formula, symmetry, system, method, density of states within about 0.4 eV of the Fermi level [states/eV per atom]
Ru5Cu2Al7, No. 123, "aluminum-site germanium (GeAl) (site 2 of 4), 14.3% Ge", WC, 0.436